DFT results

Crystal & Space group & System & Theory & Remark & Result \\
\hline
Al3Ga2N3As2 & C2 & - & DFT (r2SCAN) & - & ΔE$_{f}$ -0.7 eV/atom \\
C$_{2}$NTaZr$_{2}$(11$\bar{2}$0) surface & P3m1 & film thickness 6.5 Å & MS-PBEl & doubtful: it includes the strain energy of another functional's geometry & surface energy σ 2.9 J/m² \\
InMgRh$_{4}$Zn$_{2}$ & P4/mmm & Au substitutional on Mg, sublattice concentration 1/4 & DFT (LDA) & - & DOS within ~0.4 eV of E$_{F}$ 0.576 states/eV per atom \\
Bi$_{4}$CdGa$_{4}$S & R3m & - & DFT (r2SCAN) & - & V/N 31 Å3/atom \\
B$_{4}$CoNi$_{8}$Pd$_{2}$Pt & Cm & - & DFT (r2SCAN) & - & mean bond length at the Pt site for 13-fold coordination 2.561 angstrom; mean bond length at the Co site for 13-fold coordination 2.527 angstrom \\
TiV$_{5}$W$_{6}$(001) surface & Immm & film thickness 13.0 Å & hybrid DFT (HSE06) & - & vacuum work function 5.0 eV \\
GeO$_{2}$ & - & slab model of the (001) surface, slab thickness of about 10 Å & hybrid DFT (HSE06) & - & CBM depth below vacuum 5.3 eV \\
Al$_{3}$Rh$_{2}$(0001) surface & P$\bar{3}$m1 & film thickness 10.2 Å & r2SCAN+SOC & - & vacuum work function 4.6 eV \\
Zr4CoPd & P4/mcc & neutral Pd vacancy, 24-atom cell & hybrid DFT (HSE06) & - & DOS within ~0.4 eV of E$_{F}$ 0.851 states/eV per atom \\
FeHf$_{6}$Se$_{2}$ & P31m & neutral Hf vacancy (14-fold site), supercell size: 27 atoms & DFT (PBEsol) & - & DOS within ~0.4 eV of E$_{F}$ 0.699 states/eV per atom \\
BiNPr$_{2}$ & P4/nmm & - & DFT (PBEsol) & - & computed bandgap energy 0.0 eV \\
As$_{7}$BrCuPS$_{7}$ & P2$_{1}$/c & Te substitutional on Br, sublattice concentration 1/4 & r2SCAN+D4 & - & substitutional energy 2.3 eV \\
Rb2NiF4 & I4/mmm & neutral Rb vacancy, 28-atom cell, from the pure elements & AM05 & doubtful: it includes the strain energy of another functional's geometry & formation energy E$_{f}$ 4.1 eV \\
CsF$_{3}$Ni & R3m & neutral Cs vacancy (site 1 of 2), supercell size: 30 atoms & DD-r2SCANH & - & computed energy gap between occupied and unoccupied states 2.090 eV; total spin moment m$_{s}$ of the cell 5 Bohr magnetons; maximum spin magnetic moment on a single atom 2.316 Bohr magnetons \\
GeRhTe(001) surface & Pbca & film thickness 11.5 Å & DFT (PBEsol) & - & CBM depth below vacuum 4.8 eV \\
IrPt$_{4}$Rh$_{5}$ & P4/mmm & - & DFT (r2SCAN) & - & ΔE$_{f}$ 0.0 eV/atom \\
InN$_{3}$Sc$_{2}$ & Pmmm & neutral Sc vacancy (site 2 of 3), 48-atom supercell, referenced to the pure elements & r2SCAN+D3(BJ)-ATM & - & formation energy E$_{f}$ 9.8 eV \\
B$_{2}$Ca$_{3}$Pd$_{9}$Sn & P$\bar{3}$m1 & - & LAK & - & DOS within ~0.4 eV of E$_{F}$ 0.315 states/eV per atom \\
AlNi$_{4}$Zr$_{5}$ & P4/m & vanadium substitutional on Zr (4-fold site), sublattice concentration 1/15 & HSEsol & - & DOS within ~0.4 eV of E$_{F}$ 0.473 states/eV per atom; spin polarization P close to the Fermi level -0.14 %; total spin moment m$_{s}$ of the cell 3.243 Bohr magnetons; maximum spin magnetic moment on a single atom 2.799 Bohr magnetons \\
beta-MgMoO$_{4}$ & - & Au substitutional on Mg (site 2 of 2), sublattice concentration 1/4 & mBJ & - & total spin moment m$_{s}$ of the cell 1 Bohr magnetons; maximum spin magnetic moment on a single atom 0.597 Bohr magnetons \\
B$_{2}$PTa$_{5}$ & Fmmm & neutral Ta vacancy (4-fold site), 32-atom supercell, referenced to the pure elements & PET-OMAD-S (machine-learned potential) & - & formation energy E$_{f}$ 2.5 eV \\
RhV$_{7}$(100) surface & I4/mmm & film thickness 8.4 Å & r2SCAN+SOC & - & vacuum work function 4.7 eV \\
GdO$_{4}$Ta & P2/c & Lu substitutional on Gd, sublattice concentration 1/4 & hybrid DFT (HSE06) & - & computed largest gap near E$_{F}$ 5.857 eV; computed energy gap between occupied and unoccupied states 5.857 eV; total spin moment m$_{s}$ of the cell 21 Bohr magnetons; maximum spin magnetic moment on a single atom 6.937 Bohr magnetons \\
MgScRhPt & F-43m & neutral Sc-on-Rh antisite, 32-atom cell, from the pure elements & PET-OMat-S (machine-learned potential) & - & formation energy E$_{f}$ 1.8 eV \\